First-principles data

compound & space group & method & result \\
\hline
AgNiCoF$_6$ & C2/c, #15 & r2SCAN+U & theoretical minimum direct band gap 0.47 eV \\
Mn3(BO3)2 & Pnnm & r2SCAN+U & number of 3d electrons per manganese atom in filled states 5.2; manganese 3d band centre (filled states only, valence band top at zero) -2.43 eV; number of 2p electrons per boron atom in filled states 1.0; boron 2p band centre (filled states only, valence band top at zero) -6.06 eV; number of 2p electrons per oxygen atom in filled states 5.1; oxygen 2p band centre (filled states only, valence band top at zero) -4.35 eV \\
CoNi$_2$Pt & I4/mmm, #139 & r²SCAN & E$_f$ -0.1 eV per atom \\
holmium aluminate (HoAlO$_3$) & Pnma, #62 & r²SCAN & electron effective mass m$_e$* along the a direction 1.2 m_0; m$_e$*[010] 1.9 m_0; electron mass parallel to the c-axis 2.7 m_0 \\
Ru$_3$IrO$_8$ & Immm, #71 & r²SCAN & imaginary dielectric function ε$_2$ (interband only) at 3 eV 5.1; imaginary dielectric function ε$_2$ (interband only) at 5 eV 5.3 \\
Fe$_2$NbBr$_8$ & C2/m, #12 & r2SCAN+U+rVV10 & splitting between the top valence band and the next same-spin band 0.57 eV \\
Ag2Cr3TaS8 & Pm & r²SCAN & net magnetic moment μ 0.0 μ_B/atom \\
ScPt$_6$Cu$_5$ & P2/m, #10 & r²SCAN & Re ε$_r$ at 633 nm wavelength -8.0; imaginary permittivity ε″ at 633 nm 19 \\
Mg3Rh4Ge & I4/mmm & r²SCAN & bandwidth of hyperbolic dispersion 0.00 eV; average interband contribution to Im(ε) in the 800–2500 nm range 19 \\
AgMgHg$_2$F$_8$ & P-1, #2 & r²SCAN & net magnetic moment μ 0.0 μ_B/atom \\
KGaH4 & P42/nmc & r²SCAN & effective mass of electrons in the (001) plane 0.46 m_0; electron mass parallel to the c-axis 0.63 m_0 \\
Ni$_2$Rh$_2$AsP & P4mm, #99 & r²SCAN & modulus of rigidity 80.3 GPa; Young's modulus 215 GPa; Poisson's ratio ν 0.34; crystallographic density D$_x$ 9.52 g/cm³; bulk modulus B 217 GPa; universal anisotropy index A^U 0.19 \\